First-principles data

amorphous In-Ga-Zn oxide (In:Ga:Zn = 2:1:1), In atom (bonded to 5 O; 3.67 Å from the defect) at interstitial H (charge -1; as H on metal; nearest metals Zn at 1.5 Å, Ga at 2.1 Å, In at 2.6 Å, In at 3.2 Å and Ga at 3.5 Å); DFT (r2SCAN) (remark: such values missed their lab check, which had only other elements; a learned potential made the glass; usually not the lowest form at this charge; the sign means little, as η is near 1); indium-115 quadrupolar coupling C_Q: 164 MHz; asymmetry ηQ of the quadrupole coupling tensor: 0.98
AlMe3 adsorbed on GaN(10-10), with one F on each top Ga and one H on each top N, coverage 1.01 per nm², reacted: split into AlC2H6F (with F from the surface, on F) and CH3 (on Ga), 1 Al-C bond opened; ωB97M-V//r²SCAN+rVV10 (remark: not checked against measurements; counts from the monomer, though the vapour can be largely dimers; other products may be lower); reaction energy for chemisorption from the gas, with reaction at the surface (negative = exothermic): -2.77 eV
O vacancy occupied by a single H atom in amorphous In-Ga-Zn-O (In:Ga:Zn = 1:4:1), defect charge 0, hydroxyl bridging Ga and In via its O, with bonds of 1.94 and 2.28 Å respectively, H to next O 2.48 Å; DFT (r2SCAN) (remark: a learned potential made the glass); d_O-H: 0.966 angstrom; q_Bader(H): 0.57 e
adsorbed WO2Br2 on W(110); RPBE//rev-vdW-DF2 (remark: the same calculation in rev-vdW-DF2 missed its lab check; a bond is so stretched that an adsorbate may be little more than its pieces); adsorbate binding energy (negative = attractive): -2.95 eV; E_f (vs. W(s), HBr(g), H2O(g), H2(g)): -4.02 eV
Co(CO)3(NO) adsorbed on the bare (111) facet of Cu, adsorbed as the whole molecule, 1.14 per square nanometre; rev-vdW-DF2 (remark: the same calculation in r2SCAN+rVV10 missed its lab check); electronic adsorption energy ΔE_ads, exothermic negative: -0.60 eV
gas-phase reaction [MgPh2]2 → 2 MgPh2; a collision-limit estimate on ωB97M(2)//PBE0-D3(BJ) (remark: not checked against measurements); log10 of the upper limit to the high-pressure-limit rate constant (s⁻¹) at 200 °C: 3.7; log10 of the upper limit to the high-pressure-limit rate constant (s⁻¹) at 300 °C: 6.6; log10 of the upper limit to the high-pressure-limit rate constant (s⁻¹) at 400 °C: 8.5
amorphous 2:1:3 indium-gallium-zinc oxide, O atom (bonded to 2 In, 1 Ga and 1 Zn; 3.10 Å from the defect) at an O vacancy holding one H (charge +1; as H on metal; the missing O was bonded to 2 In, 1 Ga and 1 Zn; nearest metals In at 2.1 Å, In at 2.3 Å, Ga at 2.3 Å, Zn at 3.0 Å and Zn at 3.4 Å); DFT (r2SCAN) (remark: such values missed their lab check; a learned potential made the glass); ¹⁷O C_Q: -1.63 MHz; asymmetry ηQ of the quadrupole coupling tensor: 0.89
a free-standing (111) film of 5 cation layers cut from polar orthorhombic (Pca21) Hf0.5Zr0.5O2, polar axis c, Hf and Zr in alternate planes, with 3 NH3 taken up on each face per 45 Å² cell; one-shot HSE06 on r²SCAN+rVV10 orbitals and geometries (remark: not checked against measurements; sensitive to the arrangement of H); change in ionization potential relative to the bare film (from the bulk VBM, averaged over both surfaces): -2.71 eV
SiO2 glass, one CO molecule, at the migration bottleneck of one glass model, inside a ring with 7 Si and 7 O members, centred 2.09 Å from the nearest atom before gas insertion, tightest contact 2.57 Å from guest C to host O; r²SCAN on r²SCAN+rVV10 geometries (remark: not checked against measurements; a learned potential made the glass); activation energy of permeability (peak of the lowest-barrier path across the glass, gas-phase reference): 0.98 eV; energy barrier for diffusion along the easiest path through the glass (highest point minus lowest-energy site): 1.05 eV
baddeleyite-type hafnium oxide, Vac_Hf–Vac_O complex, charge -1, spin 1/2, on the O site with 3 Hf at a mean 2.08 Å, about C1 symmetry, nucleus: O with 3 Hf at 2.04 to 2.11 Å, 2.55 Å from the atom with the most spin; hybrid DFT (HSE06) (remark: this charge is never the stable one); ¹⁷O hyperfine coupling (Axx + Ayy + Azz)/3: -2.98 MHz; ¹⁷O axial hyperfine parameter b with A∥ = a + 2b: -3.26 MHz; atomic spin population (Voronoi partitioning): 0.015 electrons; s-projected spin magnetization within the atom's PAW sphere: 0.001 electrons; PAW-sphere p spin population of the atom: 0.015 electrons
fluorinated w-ZnO(10-10) (11.9 F/nm²), ligand transfer F* + Hhfac → hfac* + HF, which hands hfac to a top Zn atom (originally bonded to 4 F and 1 O), in-plane supercell area: 1.34 nm2; ωB97M-V//r²SCAN+rVV10 (remark: not checked against measurements; the surface is metastable, as it has a lower form); pre-reaction adsorption energy, negative for a bound state: -0.93 eV; reaction energy from the separated reactants to the separated products: -0.38 eV; energy of reaction from the isolated reactants to the adsorbed products, without desorption: -0.66 eV; E_des(product): 0.28 eV
gas-phase reaction HfCl4(NH2Me) → HfCl4 + MeNH2; a collision-limit estimate on r²SCAN-D4//PBE0-D3(BJ) (remark: not checked against measurements); log10 of the upper limit to the high-pressure-limit rate constant (s⁻¹) at 200 °C: 6.4; log10 of the upper limit to the high-pressure-limit rate constant (s⁻¹) at 300 °C: 8.3; log10 of the upper limit to the high-pressure-limit rate constant (s⁻¹) at 400 °C: 9.7
beta-gallium oxide, F_O–Vac_Ga complex, charge -1, spin 1/2, on the Ga site with 4 O at a mean 1.84 Å and the O site with 3 Ga at a mean 1.91 Å, about Cs symmetry, nucleus: Ga with 4 O at 1.83 to 1.87 Å, 3.23 Å from the atom with the most spin, mean of 2 alike; hybrid DFT (HSE06) (remark: the isotropic part lacks core polarization); ⁶⁹Ga principal hyperfine coupling constant (smallest in magnitude): -2.14 MHz; ⁶⁹Ga A-tensor eigenvalue of intermediate magnitude: -3.28 MHz; gallium-69 hyperfine parameter along the principal axis of strongest coupling: -3.52 MHz
SnF4(001), reaction Sn* + 4 F* + 2 Sn(acac)2(g) → Sn vacancy + SnF2(acac)2(g) + 2 SnF(acac)(g) at a top Sn atom (originally bonded to 6 F), in-plane supercell area: 1.65 nm2; RPBE//r²SCAN+rVV10 (remark: r2SCAN+rVV10 missed its lab check on which materials etch); energy change of the overall reaction per etched atom: 0.08 eV
polar orthorhombic (Pca21) Hf0.5Zr0.5O2 with Al on 6.25% of the cation sites, Si on 3.12% of the cation sites and compensating vacancies on 1.56% of the O sites, stress-free, one quasi-random Zr15Hf14Al2SiO63 cell; r²SCAN+rVV10 (remark: the polar phase is strongly distorted); cell volume divided by the number of cation sites: 33.02 Å3; d_polar, anion average, referenced to fluorite sites: 0.194 angstrom
carbon (C) (Fd-3m), intrinsic stacking fault (ISF) on (111), ε∥ = −2% (biaxial, in-plane, tension positive); HSE06 on r²SCAN geometries (remark: not checked against measurements); fault energy per unit area: 198 mJ/m²
the aqueous cleavage of the Si-N bond of Si(NH2)2(OH)-N(SiH3)2 (a cluster model of silicon nitride) by water (helped by H3PO4), 3 further explicit waters, etchant at 1 mol/L, an alternative to the lowest path found, associative path; ωB97M-V/SMD//B3LYP-D4 (remark: this method missed its lab check; ωB97M-V's Si-N barriers are far below those from measured etch rates); Δ‡G at 25 °C (greatest increase from the reactants or any preceding local minimum): 81.5 kJ/mol
an adlayer of chd on Rh(111), 1.57 nm² cell, chd: 1,3-cyclohexadiene; RPBE//rev-vdW-DF2 (remark: not checked against measurements; at best metastable in rev-vdW-DF2; a forced packing, past saturation); average chemisorption or physisorption energy per adsorbate at 4.5 per nm², negative if bound: 1.24 eV
gaseous hmds, name: bis(trimethylsilyl)aminyl radical; B2GP-PLYP-D3(BJ)//ωB97X-D3(BJ) (remark: not checked against measurements); ionisation energy (vertical): 8.63 eV; first adiabatic ionization energy (cation relaxes to a rearranged structure): 5.53 eV; vertical EA: 2.04 eV; vertical detachment energy of the anion: 3.14 eV
amorphous InGaZnO4 quenched at 3 K/ps, Ga atom (bonded to 4 O; 3.95 Å from the defect) at an O vacancy (charge +2; the missing O was bonded to 2 In, 1 Ga and 1 Zn; nearest metals In at 2.3 Å, Zn at 2.4 Å, In at 2.4 Å, Ga at 2.7 Å and Zn at 3.2 Å); HSE06 on r²SCAN geometries (remark: such values missed their lab check; a learned potential made the glass); C_Q(⁷¹Ga): -23.1 MHz
product-side complex on the gas-phase silylation pathway from WOF4 + Si2H6 to WO(SiH3)F3 + SiH3F, calculated as a singlet; PW6B95-D3(BJ)//ωB97X-D3(BJ) (remark: not checked against measurements); ΔH(298 K) relative to separated reactants: -26.8 kJ/mol
Si(CH3)3(OC(CF3)(CHC(CF3)(O)))/Ru(0001); rev-vdW-DF2 (remark: this method missed its lab check); adsorbate binding energy (negative = attractive): -2.79 eV; ΔEf (references: CH4(g), SiH4(g), H2O(g), HF(g), H2(g)): 7.11 eV
CF2 adsorbed on hydroxylated bixbyite Y2O3(111), with 3.1 bridging OH per nm², coverage 0.52 per nm², intact; r²SCAN+rVV10 (remark: at best metastable, as a reacted form is lower in r2SCAN+rVV10); d_min(F_ads-Y_surf): 2.40 angstrom; d_min(C_ads-Y_surf): 2.46 angstrom; d_min(C_ads-O_surf): 1.34 angstrom; largest change in carbon-fluorine bond length on adsorption: 0.231 angstrom
amorphous Si3N4 with 4.3 NH2 and 4.3 NH per 100 Å² of surface, reaction N-[C3H7Cl2Si]* + HfCp(NMe2)3 → N-Hf(C5H5)(NMe2)2* + [C3H7Cl2Si]NMe2 (HfCp(NMe2)3 = (cyclopentadienyl)tris(dimethylamido)hafnium) at a full inhibitor layer of trichloro(propyl)silane (bound by Si(nPr)Cl3 + H* → SiC3H7Cl2* + HCl; 2.6 per nm²), 1.16 nm² periodic slab model; r²SCAN+rVV10 (remark: not checked against measurements; from a constrained structure, not a true saddle; its edge-sharing tetrahedra may be unusually reactive; one patch of a glass that a learned potential made; the slab has a lower form); ΔE‡ relative to the separated reactants: 6.46 eV; activation barrier from the adsorbed state: 7.25 eV